First-principles data

the gas-phase protolysis Ti(N(CH3)2)4 + CH3OH → Ti(N(CH3)2)3(CH3O) + HN(CH3)2 by ωB97M-V//ωB97X-D3(BJ) => Eckart transmission coefficient for the highest-energy transition state at 100 °C 1, Eckart transmission coefficient for the highest-energy transition state at 200 °C 1, Eckart transmission coefficient for the highest-energy transition state at 300 °C 1, Eckart transmission coefficient for the highest-energy transition state at 400 °C 1
gas-phase protolysis Mo(CH2CHCH2)Cp(CO)2 + HCl → MoCpCl(CO)2 + CH3CHCH2 by ωB97M-V//ωB97X-D3(BJ) => Eckart transmission coefficient for the highest-energy transition state at 100 °C 1.2, Eckart transmission coefficient for the highest-energy transition state at 200 °C 1.1, Eckart transmission coefficient for the highest-energy transition state at 300 °C 1.1, Eckart transmission coefficient for the highest-energy transition state at 400 °C 1
the gas-phase oxidative addition Ir(Me-amd)(CO)2 + NH3 → IrH(Me-amd)(NH2)(CO)2, Me-amd: N,N'-dimethylacetamidinate by ωB97M-V//ωB97X-D3(BJ) => Eckart transmission coefficient for the highest-energy transition state at 100 °C 4.4, Eckart transmission coefficient for the highest-energy transition state at 200 °C 2.3, Eckart transmission coefficient for the highest-energy transition state at 300 °C 1.7, Eckart transmission coefficient for the highest-energy transition state at 400 °C 1.5
gas-phase protolysis NiCp2 + HCl → NiCpCl + CpH by ωB97M-V//ωB97X-D3(BJ) => Eckart transmission coefficient for the highest-energy transition state at 100 °C 1, Eckart transmission coefficient for the highest-energy transition state at 200 °C 1, Eckart transmission coefficient for the highest-energy transition state at 300 °C 1, Eckart transmission coefficient for the highest-energy transition state at 400 °C 1
silyl-transfer reaction TaBr5 + SiH2Cl2 → Ta(SiHCl2)Br4 + HBr in the gas phase by ωB97M-V//ωB97X-D3(BJ) => Eckart transmission coefficient for the highest-energy transition state at 100 °C 1.1, Eckart transmission coefficient for the highest-energy transition state at 200 °C 1, Eckart transmission coefficient for the highest-energy transition state at 300 °C 1, Eckart transmission coefficient for the highest-energy transition state at 400 °C 1
ligand-exchange pathway from SiCl(CH3)3 + SiH2Cl2 to SiCl2(CH3)2 + SiH2ClCH3 in the gas phase by ωB97M-V//ωB97X-D3(BJ) => Eckart transmission coefficient for the highest-energy transition state at 100 °C 1, Eckart transmission coefficient for the highest-energy transition state at 200 °C 1, Eckart transmission coefficient for the highest-energy transition state at 300 °C 1, Eckart transmission coefficient for the highest-energy transition state at 400 °C 1
the gas-phase oxidative addition CuI + SiH2Cl2 → Cu(SiH2Cl)ClI by ωB97M-V//ωB97X-D3(BJ) => tunneling factor κ from the Eckart model at 100 °C for the triplet pathway's highest transition state 1, tunneling factor κ from the Eckart model at 200 °C for the triplet pathway's highest transition state 1, tunneling factor κ from the Eckart model at 300 °C for the triplet pathway's highest transition state 1, tunneling factor κ from the Eckart model at 400 °C for the triplet pathway's highest transition state 1
gas-phase formation of TaClI4 and HI from TaI5 and HCl by protonolysis by ωB97M-V//ωB97X-D3(BJ) => Eckart transmission coefficient for the highest-energy transition state at 100 °C 1.3, Eckart transmission coefficient for the highest-energy transition state at 200 °C 1.2, Eckart transmission coefficient for the highest-energy transition state at 300 °C 1.1, Eckart transmission coefficient for the highest-energy transition state at 400 °C 1.1
gas-phase reaction CH3CH2OH + cyclo[OSiH2OSiH2OSiH2] → CH3CH2OSiH2OSiH2OSiH2OH, second reactant: a molecular model of a siloxane ring of three Si; surface modeled: silica by ωB97M-V//ωB97X-D3(BJ) => Eckart transmission coefficient for the highest-energy transition state at 100 °C 1.6, Eckart transmission coefficient for the highest-energy transition state at 200 °C 1.3, Eckart transmission coefficient for the highest-energy transition state at 300 °C 1.2, Eckart transmission coefficient for the highest-energy transition state at 400 °C 1.1
the gas-phase ligand exchange In(CH3)3 + BCl3 → In(CH3)2Cl + BCl2CH3 by ωB97M-V//ωB97X-D3(BJ) => Eckart transmission coefficient for the highest-energy transition state at 100 °C 1.1, Eckart transmission coefficient for the highest-energy transition state at 200 °C 1, Eckart transmission coefficient for the highest-energy transition state at 300 °C 1, Eckart transmission coefficient for the highest-energy transition state at 400 °C 1
silyl-transfer reaction Al(CH3)3 + Si2H6 → Al(SiH3)(CH3)2 + SiH3CH3 in the gas phase by ωB97M-V//ωB97X-D3(BJ) => Eckart transmission coefficient for the highest-energy transition state at 100 °C 1.1, Eckart transmission coefficient for the highest-energy transition state at 200 °C 1, Eckart transmission coefficient for the highest-energy transition state at 300 °C 1, Eckart transmission coefficient for the highest-energy transition state at 400 °C 1
the gas-phase reaction Ru(C2H5)Cp(CO) + SiH3NHSiH3 → RuH(N(SiH3)2)(C2H5)Cp(CO), second reactant: a molecular model of an imide bridge; surface modeled: silicon nitride by ωB97M-V//ωB97X-D3(BJ) => Eckart transmission coefficient for the highest-energy transition state at 100 °C 1.8, Eckart transmission coefficient for the highest-energy transition state at 200 °C 1.5, Eckart transmission coefficient for the highest-energy transition state at 300 °C 1.3, Eckart transmission coefficient for the highest-energy transition state at 400 °C 1.2
the gas-phase abstraction Co(tmeda)Cl2 + H → Co(CH3N(CH2)CH2CH2N(CH3)CH3)Cl2 + H2, tmeda: tetramethylethylenediamine by ωB97M-V//ωB97X-D3(BJ) (remark: spin-contaminated) => Eckart transmission coefficient for the highest-energy transition state at 100 °C 8.2, Eckart transmission coefficient for the highest-energy transition state at 200 °C 3.2, Eckart transmission coefficient for the highest-energy transition state at 300 °C 2.1, Eckart transmission coefficient for the highest-energy transition state at 400 °C 1.7
gas-phase abstraction Cu(acac)2 + CH3 → Cu(CH3C(O)CHC(CH2)O)(acac) + CH4, acac: acetylacetonate by ωB97M-V//ωB97X-D3(BJ) => Eckart transmission coefficient for the highest-energy transition state at 100 °C 7.4, Eckart transmission coefficient for the highest-energy transition state at 200 °C 3.2, Eckart transmission coefficient for the highest-energy transition state at 300 °C 2.2, Eckart transmission coefficient for the highest-energy transition state at 400 °C 1.8
gas-phase abstraction Ru(cymene)(tmm) + CH3 → Ru(cyclo[C(C(CH3)2)CHCHC(CH3)CHCH])(tmm) + CH4, cymene: p-cymene, tmm: trimethylenemethane by ωB97M-V//ωB97X-D3(BJ) => Eckart transmission coefficient for the highest-energy transition state at 100 °C 6.2, Eckart transmission coefficient for the highest-energy transition state at 200 °C 3, Eckart transmission coefficient for the highest-energy transition state at 300 °C 2.1, Eckart transmission coefficient for the highest-energy transition state at 400 °C 1.7
gas-phase formation of Zn(HCOO)(CH3) and CH4 from Zn(CH3)2 and HCOOH by protonolysis by ωB97M-V//ωB97X-D3(BJ) => Eckart transmission coefficient for the highest-energy transition state at 100 °C 1.6, Eckart transmission coefficient for the highest-energy transition state at 200 °C 1.3, Eckart transmission coefficient for the highest-energy transition state at 300 °C 1.2, Eckart transmission coefficient for the highest-energy transition state at 400 °C 1.2